DFT results

orthorhombic Ti3W2VN6 [Amm2]
functional: rev-vdW-DF2
formation enthalpy: -1.35 eV per atom

tetragonal SiS2 [I-42d]
functional: PET-OMAD-S+D3(BJ) (machine-learned potential)
formation enthalpy: -0.77 eV per atom
expt.: SiS2 (Ibam): formation enthalpy = -250.6 kJ/mol (298 K)

tetragonal MgNiPCl [I-4m2]
functional: DFT (LDA)
remark: doubtful: it includes the strain energy of another functional's geometry
formation enthalpy: -0.50 eV per atom

trigonal NbBiBr [P3m1]
functional: rev-vdW-DF2
formation enthalpy: -0.31 eV per atom